DFT results

formula	symmetry	system	functional	result
MoSi2-type Au$_{2}$Al	-	Al-site Mn, on 1 of 9 sublattice sites	GGA-PBEsol	DOS near E$_{F}$ (about ±0.4 eV) 0.254 states/eV per atom; spin polarization near E$_{F}$ 3.71 %; total spin magnetic moment of the cell 3.874 Bohr magnetons; largest local magnetic moment (spin contribution) 3.840 Bohr magnetons
Al1 Au1 Cu1	Ama2	Au-site In, on 1 of 12 sublattice sites	r²SCAN	DOS near E$_{F}$ (about ±0.4 eV) 0.228 states/eV per atom